- α-cristobalite SiO$_2$(101) with 4.9 Q³ silanols/nm², O atom (in C4H10AlO3; bonded to O and C) of the adsorbed product of the step O-AlEt2* + O3 → O-AlEt(OOOEt)* (earlier: AlEt3 monomer binds at O-H and loses Et as C2H6), coverage 0.61 per nm²: r2SCAN ΔSCF on r2SCAN+rVV10 geometries (remark: not checked against measurements; the product may have lower forms) core-level O 1s binding-energy shift (relative to O bonded to O in gaseous O3) -3.00 eV, initial-state part of the O 1s shift (relative to O bonded to O in gaseous O3) -1.42 eV, final-state (screening) part of the O 1s shift (relative to O bonded to O in gaseous O3) -1.58 eV